tetragonal Zr3Pt4Sb4 in I-42m, tetragonal was studied in DFT (PBEsol), where its ΔHf equals -0.9 eV atom⁻¹.

Within SCAN, orthorhombic MgLaYO4 in Aem2, orthorhombic (remark: doubtful: it includes the strain energy of another functional's geometry) is found to have a ΔHf of -3.6 eV atom⁻¹.

Within r2SCAN meta-GGA, tetragonal Sn4SSe2Te in P4/mmm, tetragonal is found to have a ΔHf of -0.3 eV atom⁻¹.

Within SCAN, monoclinic Hf6Si2BC in C2/m, monoclinic (remark: doubtful: it includes the strain energy of another functional's geometry) is found to have a ΔHf of -0.7 eV atom⁻¹.

Within PET-OMAD-S (machine-learned potential), hexagonal Mo3GaC2 in P63/mmc, hexagonal is found to have a ΔHf of -0.1 eV atom⁻¹.

tetragonal Cu4UO5 in I4/m, tetragonal was studied in SevenNet-0+D3(BJ) (machine-learned potential), where its ΔHf equals -1.3 eV atom⁻¹.

monoclinic Ti8Co6PdPt in P2/m, monoclinic was studied in r2SCAN meta-GGA, where its ΔHf equals -0.5 eV atom⁻¹.

Within DFT (PBEsol), rhombohedral IrCu6 in R-3m, rhombohedral is found to have a ΔHf of 0.1 eV atom⁻¹.